compound & symmetry & theory & remark & result \\
\hline
NaMn4O5 & Cm & r2SCAN+U & - & maximum atomic magnetic moment μ_max 4.18 μB; volume magnetization μ_0M 0.00 T; FM stabilisation energy against the most favourable competing order -24.9 meV per magnetic atom \\
BaLaZnRuO6 & P1, No. 1 & r2SCAN meta-GGA & - & maximum atomic magnetic moment μ_max 1.53 μB; volume magnetization μ_0M 0.00 T; FM stabilisation energy against the most favourable competing order -22 meV per magnetic atom \\
MnBr & P21/m, No. 11 & r2SCAN+U+rVV10 & - & maximum atomic magnetic moment μ_max 4.55 μB; volume magnetization μ_0M 0.00 T \\
Li2NiSiO4 & Fmm2, No. 42 & r2SCAN+U & - & maximum atomic magnetic moment μ_max 1.66 μB; volume magnetization μ_0M 0.00 T; FM stabilisation energy against the most favourable competing order -2 meV per magnetic atom \\
Fe3O3(OH)2 & P21/m, No. 11 & r2SCAN+U & the magnetic order is undecided & maximum atomic magnetic moment μ_max 3.98 μB; volume magnetization μ_0M 0.12 T; FM stabilisation energy against the most favourable competing order -43 meV per magnetic atom \\
Cs2Mn4SnTe3 & Amm2, No. 38 & r2SCAN+rVV10 & - & maximum atomic magnetic moment μ_max 4.19 μB; volume magnetization μ_0M 0.00 T; FM stabilisation energy against the most favourable competing order -306 meV per magnetic atom \\
Fe2RhPt & I4/mmm & r2SCAN meta-GGA & - & maximum atomic magnetic moment μ_max 3.37 μB; volume magnetization μ_0M 0.00 T; spin polarization ratio at the Fermi energy (absolute value) 0.0 %; FM stabilisation energy against the most favourable competing order -80 meV per magnetic atom \\
VB3O6 & C2/c & r2SCAN+U & - & maximum atomic magnetic moment μ_max 1.47 μB; volume magnetization μ_0M 0.00 T; FM stabilisation energy against the most favourable competing order -121 meV per magnetic atom \\
CrTiO4 & Pmn21 & r2SCAN meta-GGA & the magnetic order is undecided & maximum atomic magnetic moment μ_max 1.81 μB; volume magnetization μ_0M 0.39 T; spin polarization ratio at the Fermi energy (absolute value) 100 %; FM stabilisation energy against the most favourable competing order 2 meV per magnetic atom \\
Zr2Pb15S3 & P-6m2, No. 187 & r2SCAN meta-GGA & - & maximum atomic magnetic moment μ_max 0.18 μB; volume magnetization μ_0M 0.00 T; spin polarization ratio at the Fermi energy (absolute value) 0.0 %; FM stabilisation energy against the most favourable competing order -11 meV per magnetic atom \\
Li2CrF4 & Immm, No. 71 & r2SCAN+U & - & maximum atomic magnetic moment μ_max 2.87 μB; volume magnetization μ_0M 0.00 T; FM stabilisation energy against the most favourable competing order -181 meV per magnetic atom \\
NaNiFeO4 & Pm, No. 6 & r2SCAN meta-GGA & the magnetic order is undecided & maximum atomic magnetic moment μ_max 3.81 μB; volume magnetization μ_0M 0.45 T; spin polarization ratio at the Fermi energy (absolute value) 100 %; FM stabilisation energy against the most favourable competing order -1 meV per magnetic atom \\